Calculated properties

formula; space group; system; functional; remark; result
zincblende HgS; -; (110) surface plane, d_slab = 12.5 Å; PW91; doubtful: it includes the strain energy of another functional's geometry; surface energy σ 0.18 J/m^2
TaNbO5; P2/m; neutral missing oxygen atom (site 6 of 6), 28-atom cell, μi = μi(pure element); DFT-PBE; doubtful: it includes the strain energy of another functional's geometry; E_form 5.47 eV